First-principles data

## PtCoO2 (space group R-3m), (11-20) surface plane, 8.6 Å film
PBE results
DOS within ~0.2 eV of E_F: 0.556 states/eV per atom

## Hf2Sn2S3Te3Se2 (space group Pm)
r2SCAN+D3(BJ) results
mean bond length at the Se site for 3-fold coordination: 2.697 Å
mean bond length at the Te site for 3-fold coordination: 2.909 Å

## beta-FeB (space group Pnma), (001) surface, 5.9 Å film
PBE results
vacuum work function: 4.70 eV
experimental value: FeB (Pnma): work function = 3.6 eV

## SnCO4 (space group I-4)
PBE results
average volume per atom: 13.1 Å³ per atom

## GeSiO4 (space group P21)
PBEsol results
bulk modulus B: 16 GPa

## InCu7O4 (space group C2/m), neutral O vacancy defect (VO) (3-fold site), 24-atom cell
r²SCAN results
mean radial displacement of the defect's first coordination shell (positive outward): -0.237 Å
maximum displacement of a host atom from its unrelaxed position: 0.545 Å

## chalcopyrite CuGaSe2, (110) surface plane, 4.0 Å film
LDA results
theoretical lowest direct bandgap: 2.040 eV
experimental value: bulk CuGaSe2 (chalcopyrite, I-42d): band gap = 1.68 eV

## Co2NiSi6 (space group P-3m1), Fe substitutional on Co (FeCo), 12.5% Fe
r²SCAN results
a-axis length: 3.761 Å
unit-cell edge length c: 9.265 Å
mean dopant–neighbour distance over the 8 closest atoms: 2.292 Å
ΔV/V (per-atom volumes): 0.160 %